We ran PBEsol+D3 on MgCd3S2Se2 (space group P3m1) and found that its ΘD (elastic) is 188.0 K.
When MnTe (space group P63/mmc) (at 1 GPa) is calculated with vdW-DF, the average Fermi velocity is 3.078 10⁵ m/s and the largest local magnetic moment (spin contribution) is 3.959 μ_B. As measured, MnTe (NiAs type, P63/mmc) at ambient pressure has an ordered moment of 5 μB (for Mn).
When TiSiC2 (space group R3m) is calculated with PBEsol, the harmonic mean of the directional hole effective masses is 1.377 m_e.
When Sn3SSe2 (space group Immm) is calculated with LDA (remark: doubtful: it includes the strain energy of another functional's geometry), the E_form is -0.46 eV per atom.
We ran PBE on Pb2SbVO6 (space group Amm2, no. 38) and found that its calculated VBM–CBM gap is 1.48 eV.
We ran PBEsol on TaO2Br (space group P4/mmm) (remark: doubtful) and found that its harmonic mean of the directional hole effective masses is 1.770 m_e.
When chalcopyrite copper indium selenide is calculated with MACE-MPA-0 (machine-learned potential), the lowest optical phonon frequency at Γ (imaginary shown as negative) is 56.17 1/cm.
We ran PBE on the magnesium zirconium nitride Mg4ZrN4 (space group P-43m, no. 215) and found that its CBM effective mass is 0.40 m_e.
When the cobalt zirconium silicide Co2ZrSi2 (space group I4/mmm, no. 139) (-0.75% uniaxial strain along [110]) is calculated with PBEsol, the mean lateral strain ε_lat is 0.168 %.
When the tin platinum sulfide SnPt3S4 (space group Pmmm, no. 47) is calculated with PET-OMAD-S (machine-learned potential), the E_form is -0.37 eV per atom.
When AuNaC2N2 (space group R-3, no. 148) (-1% biaxial strain in the (0001) plane) is calculated with HSE06@PBE, the calculated lowest direct band-gap energy E_dir is 1.928 eV.
When AlBN2 (space group P3m1, no. 156) is calculated with PBEsol (remark: without LO-TO splitting), the ω_max(Γ) is 1020 1/cm.
When the tungsten rhenium oxide W2ReO9 (space group Cmmm, no. 65) (+1.5% uniaxial strain along [100]) is calculated with PBE, the mean lateral strain ε_lat is -0.512 %.
We ran MS2 on Sn2MgGeO4 (space group Cm, no. 8) (at 0.5 GPa) and found that its calculated VBM–CBM gap is 1.02 eV.
When Co2PdPtCu4 intermetallic (space group P4mm, no. 99) is calculated with SevenNet-0 (machine-learned potential) (remark: without LO-TO splitting), the ω_max(Γ) is 236 1/cm.
We ran SevenNet-0 (machine-learned potential) on the lanthanum niobium vanadium oxide La2NbVO8 (space group I-4, no. 82) and found that its atomic volume is 14.2 A^3/atom.
We ran PBEsol on the tin silicide SnSi9 (space group I-4m2, no. 119) (+1% uniaxial strain along [001]) and found that its atomic volume is 21.4 A^3/atom.
We ran PBEsol on MnFeNi intermetallic (space group I4mm, no. 107) (+1.5% uniaxial strain along [001]) (remark: not the ground state) and found that its electronic density of states near the Fermi level (within about 0.2 eV) is 1.424 states/eV per atom, its average Fermi velocity is 2.212 10⁵ m/s, its spin polarisation of the electronic states near the Fermi level is 46.63 % and its largest local magnetic moment (spin contribution) is 2.275 μ_B.
When the magnesium zinc oxide MgZnO2 (space group R-3m, no. 166) is calculated with rigid-ion Morse (force field), the E − E(Fmm2) is -116.6 meV per atom.
When the platinum palladium silicide PtPdSi2 (space group Pmn2_1, no. 31) (+1% uniaxial strain along [100]) is calculated with MACE-MPA-0 (machine-learned potential), the atomic volume is 15.0 A^3/atom.
We ran PET-OMat-S (machine-learned potential) on epsilon-Ag3Sn (space group Pmmn) (+0.75% uniaxial strain along [100]) and found that its total energy per atom referenced to zero strain is 0.175 meV per atom and its stress along the uniaxial loading direction (positive for tension) is 0.364 GPa.
When Ni3PtSiGe3 (space group Pm, no. 6) is calculated with PBE, the electronic density of states near the Fermi level (within about 0.2 eV) is 0.298 states/eV per atom.
When IrCoNiSi6 (space group P3m1) is calculated with r²SCAN, the electronic density of states near the Fermi level (within about 0.2 eV) is 0.229 states/eV per atom.
We ran r2SCAN+rVV10 on BaGa2H2 (space group P-3m1) and found that its electronic density of states near the Fermi level (within about 0.2 eV) is 0.042 states/eV per atom.
When titanium(IV) bromide (TiBr4) (space group C2/c, no. 15) (+2.4% biaxial strain in the (001) plane) is calculated with PBE+D3(BJ), the total energy per atom referenced to zero strain is 1.608 meV per atom and the mean in-plane stress σ∥ (positive = tensile) is 0.444 GPa.
We ran SevenNet-l3i5 (machine-learned potential) on Al5GaPAs5 (space group P3m1, no. 156) (remark: without LO-TO splitting) and found that its ω_max(Γ) is 317 1/cm.
When CsAsTe2 (space group P4/mbm, no. 127) is calculated with r²SCAN, the E_form is -0.34 eV per atom.
We ran LDA on YScIn2N4 (space group C2) and found that its harmonic mean of the directional hole effective masses is 0.621 m_e.
When the calcium lead titanium oxide CaPbTi2O6 (space group Pmm2, no. 25) is calculated with LDA (remark: doubtful), the harmonic mean of the directional hole effective masses is 1.390 m_e.
When HfTe2 (space group P-3m1) is calculated with LDA (VWN), the electronic density of states near the Fermi level (within about 0.2 eV) is 0.310 states/eV per atom and the average Fermi velocity is 5.218 10⁵ m/s.
We ran LDA on the gallium lead sulfide Ga3Pb2S2 (space group R-3m, no. 166) and found that its electronic density of states near the Fermi level (within about 0.2 eV) is 0.530 states/eV per atom, its elastic stiffness coefficient c11 is 55.73 GPa, its elastic stiffness coefficient c12 is 77.05 GPa, its elastic stiffness coefficient c13 is 44.45 GPa, its elastic stiffness coefficient c33 is 104.7 GPa and its elastic stiffness coefficient c44 is 11.09 GPa.
When the calcium aluminum titanium oxide CaAl2TiO6 (space group R32, no. 155) is calculated with HSE06, the calculated VBM–CBM gap is 3.46 eV.